The etch step (*Si)2(*SiH)Si(NH2) + HF(g) + HF(g) → (*Si)(*SiH)SiF(NH2) + *SiH + HF(g) (HF breaking the Si-Si back bond, with a second HF as the proton's relay) on Si(100)-(2×1) fully covered by NH$_2$–Si–Si–H dimers, all oriented the same way within the row (simulation cell of 1.18 nm²) was studied in r²SCAN+rVV10 (remark: its k-points omit Γ, so the gap may be too wide), where its E$_{HOMO}$ − E$_{vac}$ of the slab before reaction equals -4.53 eV, its E$_{LUMO}$ − E$_{vac}$ of the slab before reaction equals -3.02 eV, its highest occupied orbital energy ε$_{HOMO}$ of the slab relative to E$_{vac}$ (post-step, any volatile product removed) equals -4.54 eV and its lowest unoccupied energy level of the slab relative to vacuum after the reaction step and removal of any gaseous product equals -2.87 eV.
Within r²SCAN+rVV10, the etch step (*Ge)2(*GeI)GeI + HI(g) → (*Ge)2GeI2 + *GeHI (HI breaking the Ge-Ge dimer bond) on (2×1)-reconstructed Ge(100) surface with each dimer atom capped by a single I (simulation cell of 1.28 nm²) (remark: its k-points omit Γ, so the gap may be too wide) is found to have an E$_{HOMO}$ − E$_{vac}$ of the slab before reaction of -5.55 eV and an E$_{LUMO}$ − E$_{vac}$ of the slab before reaction of -4.42 eV.
Within r²SCAN+rVV10, the etch step (*O)Si(OH)3 + H2O(g) → *OH + Si(OH)4(g) (H2O breaking the last Si-O back bond, with a neighbouring group of the surface as the proton's relay; once the site has reacted with 2 H2O) on amorphous Si2N2O with 1.7 NH2, 3.4 OH and 3.4 NH per nm² (at the Si that starts bonded to O at 1.62, O at 1.62, O at 1.63 and O at 1.63 Å, whose 1.62 Å bond breaks, 1.18 nm² cell) (remark: one patch of a glass that a learned potential made; one site of one small amorphous model; the surface is metastable, as it has a lower form) is found to have an E$_{HOMO}$ − E$_{vac}$ of the slab before reaction of -5.84 eV and an E$_{LUMO}$ − E$_{vac}$ of the slab before reaction of -1.36 eV.
The etch step (*O)SiF3 + HCl(g) + H2O(g) → *OH + H2O(g) + SiClF3(g) (HCl breaking the last Si-O back bond, with H2O as the proton's relay; once the site has reacted with 2 HF) on low-cristobalite SiO$_2$(101) carrying 4.9 single silanol (≡Si–OH) sites per nm² (simulation cell of 1.63 nm²) was studied in r²SCAN+rVV10, where its E$_{HOMO}$ − E$_{vac}$ of the slab before reaction equals -8.26 eV, its E$_{LUMO}$ − E$_{vac}$ of the slab before reaction equals -1.62 eV, its highest occupied orbital energy ε$_{HOMO}$ of the slab relative to E$_{vac}$ (post-step, any volatile product removed) equals -8.31 eV and its lowest unoccupied energy level of the slab relative to vacuum after the reaction step and removal of any gaseous product equals -1.79 eV.